Simulation summary

- La2 Li1 Nb1 O6 (No. 14): GGA-PBEsol G_VRH 55.18 GPa, Young's modulus E in the Hill approximation 140.5 GPa, Poisson's ratio (Voigt–Reuss–Hill average) 0.273, polycrystalline longitudinal elastic wave velocity v_l 5.333 km s⁻¹, S-wave velocity of the polycrystalline material 2.980 km s⁻¹
- Y4Au3Li (P4/mmm), +1.2% biaxial strain in the (001) plane: r²SCAN min. optical phonon freq. at Γ (imag. as negative) 34.16 cm⁻¹
- AgCuAl6 (P4/mmm): GGA-PBEsol N(E) within ~0.2 eV of E_F 0.358 states/eV per atom
- Mg1 Sc1 Ta1 (No. 107), on the lattice of MgScZr: HSEsol calculated band gap 0.00 eV